{"formula": "tetragonal Fe3B", "sg": "I-4", "observed": "density = 7.3 g/cm³ (tetragonal, theoretical density)", "xc": "DFT (r2SCAN)", "ρ_calc [g/cm^3]": 7.53, "decomposition energy ΔE_d (compound minus competing phases) [meV/atom]": 37, "atomisation energy per atom [eV per atom]": 5.19, "electronic density of states at the Fermi level N(E_F) [per eV per atom]": 0.50}